Crystal & Space group & Case & Theory & Remark & Result \\
\hline
Mo$_2$Co$_3$Si$_4$ & Imm2 & - & SevenNet-l3i5 (machine-learned potential) & - & lowest zone-center optical phonon frequency (negative if imaginary) 111.5 cm⁻¹ \\
YInAlN3 & P21 & neutral Al-on-Y antisite, 36-atom cell, from the pure elements & r2SCAN+D3(BJ) & - & formation energy 1.4 eV \\
BaPd$_2$SnSb & P$\bar{1}$ & substitutional strontium impurity at the barium site, 1 out of 6 & DFT (PBEsol) & - & lattice constant a 4.653 Å; unit-cell parameter b 4.653 Å; c lattice constant 10.81 Å; average bond length at the dopant site (18 nearest neighbors) 3.601 Å; relative change in mean atomic volume -0.708 % \\
GaAl3AsSb3 & P3m1 & - & optB86b-vdW & - & theoretical energy separation between the highest filled and lowest empty states 0.000 eV \\
Y4AsP2Se & P2/m & - & DFT (r2SCAN) & - & lattice constant a 7.014 Å; unit-cell parameter b 4.049 Å; c lattice constant 7.036 Å \\
YbCeSe3 & Cmcm & (110) surface, 3.8 Å film & DFT (r2SCAN) & 4f levels left out & CBM depth below vacuum 5.3 eV \\
alpha′-Ag$_3$In & - & substitutional tantalum impurity at the silver site, 1 out of 24 & MACE-MPA-0 (machine-learned potential) & - & ΔE$_{sub}$ 1.7 eV \\
CsKSiH$_6$(1 1 0) surface & F$\bar{4}$3m & 5.7 Å thick film & PBEsol+D3(BJ) & - & CBM depth below vacuum 1.4 eV \\
WMoGe$_2$Si$_2$ & P4/mmm & - & r2SCAN+SOC & - & mean density of states in a window of roughly ±0.4 eV centred on E$_F$ 0.152 states/eV per atom \\
strontium digermanide (SrGe$_2$) & R$\bar{3}$m & - & PET-OMAD-S (machine-learned potential) & - & bulk modulus K 47 GPa \\
InO & I4/mmm & - & DFT (PBEsol) & - & bulk modulus K 92 GPa \\
Ba2Mg2Ga & C2/c & - & hybrid DFT (HSE06) & - & theoretical E$_g$ 0.0 eV \\
Zr$_5$Pb$_3$O & P6$_3$/mcm & - & DFT (LDA) & - & mean density of states in a window of roughly ±0.4 eV centred on E$_F$ 0.566 states/eV per atom \\
HfTi$_3$As$_2$P$_2$ & P3m1 & substitutional selenium impurity at the phosphorus site (next to 6 Ti), 1 out of 8 & vdW-DF-cx & - & mean density of states in a window of roughly ±0.4 eV centred on E$_F$ 0.386 states/eV per atom \\
Au$_2$GeSb(11$\bar{2}$0) surface & R$\bar{3}$m & 4.0 Å thick film & hybrid DFT (HSE06) & doubtful & work function 4.4 eV \\
TiAuIn & Cmcm & - & r2SCAN+D3(BJ)+SOC & doubtful: the average over energy may be far from the value at the Fermi level itself, and can even change the other way & mean density of states in a window of roughly ±0.4 eV centred on E$_F$ 0.811 states/eV per atom \\
Sr2PAt & R-3m & - & DFT (PBEsol) & - & bulk modulus K 31 GPa \\
La$_2$ScGe$_2$(1 0 0) surface & P4/mbm & 7.5 Å thick film & DFT (PBEsol) & - & surface energy per unit area 1.4 J/m² \\
La$_2$HfZrPt$_2$ & Ibam & - & PET-MAD-S 1.6 (machine-learned potential) & - & mean atomic volume 26 Å³/atom \\
LaNi$_2$O$_4$ & C2/c & substitutional magnesium impurity at the lanthanum site, 1 out of 4 & DFT (PBEsol) & doubtful: it relaxed to a cell whose proportions differ from the given one's by over 8% & ΔE$_{sub}$ 3.7 eV \\
Fe2Pd3Ni & C2/m & - & BEEF-vdW & - & mean density of states in a window of roughly ±0.2 eV centred on E$_F$ 0.905 states/eV per atom; near-E$_F$ spin polarization -71.07 %; largest on-site spin moment 3.019 μB \\
ordered Sn$_{0.5}$Ge$_{0.5}$Te(0 1 0) surface & Cm & 10.7 Å thick film & optB86b-vdW & - & ionisation energy 4.7 eV \\
Cd2GeSiP4 & I-4 & Hg substituting for Cd (site 2 of 2), 1 in 10 & r2SCAN+D3(BJ)-ATM & - & ΔE$_{sub}$ 0.6 eV \\
LaYNi2Ge4 & C2 & - & BEEF-vdW & - & mean density of states in a window of roughly ±0.4 eV centred on E$_F$ 0.438 states/eV per atom \\
Ga$_4$AlPSb$_4$ & Imm2 & neutral antimony-on-gallium antisite (site 4 of 4), supercell of 30 atoms & DFT (PBEsol) & - & theoretical energy separation between the highest filled and lowest empty states 0.160 eV \\
SrVZnF$_6$(11$\bar{2}$0) surface & P312 & 8.1 Å thick film & DFT (PBEsol) & - & surface energy per unit area 0.6 J/m² \\
Hg$_2$NbF$_6$ & P$\bar{3}$1m & - & r2SCAN+D3(BJ)-ATM & - & mean atomic volume 16 Å³/atom \\
Y8Sb3PTe4 & R-3m & - & SOGGA & - & mean density of states in a window of roughly ±0.4 eV centred on E$_F$ 0.399 states/eV per atom \\
Zr$_3$Pd$_4$Ge$_2$Si$_2$ & C2/m & substitutional antimony impurity at the silicon site, 1 out of 6 & hybrid DFT (HSE06) & doubtful: it includes the strain energy of another functional's geometry & ΔE$_{sub}$ 0.9 eV \\
CaLa$_2$Ag$_6$ & P6/mmm & neutral silver self-interstitial, relative to the pure elements, supercell of 27 atoms & hybrid DFT (HSE06) & doubtful: it includes the strain energy of another functional's geometry & formation energy 0.3 eV \\
HfSn$_2$SiO$_8$ & Immm & neutral oxygen vacancy (next to 1 Si and 2 Sn), supercell of 24 atoms & DFT (r2SCAN) & - & theoretical largest eigenvalue gap in the neighborhood of the Fermi level 1.748 eV; theoretical energy separation between the highest filled and lowest empty states 1.748 eV \\
Sr$_2$Ag$_4$ZnSn$_3$ & P$\bar{4}$m2 & neutral silver vacancy (site 3 of 3), relative to the pure elements, supercell of 30 atoms & vdW-DF3-opt2 & doubtful: it includes the strain energy of another functional's geometry & formation energy 0.4 eV \\